Calculated properties

hydroxylated bixbyite Y2O3(111), with 3.1 bridging OH per nm², surface Y atom (bonded to 6 O, and to Cl of the adsorbate; 1.6 Å below the adsorbate-free surface's top heavy atom) beside the adsorbed product of the step O-H* + HfCl4 → O-HfCl3* + HCl, coverage 0.52 per nm² | PBEsol ΔSCF on r²SCAN+rVV10 geometries (remark: its lab check passed, but had no case like this; its calibration, in a metal, may not carry over; the product may have lower forms; less sure for a transition metal in a compound) | yttrium 3d5/2 ionisation energy referred to the adsorbate-free surface's vacuum level after calibration against a single measured line: 160.03 eV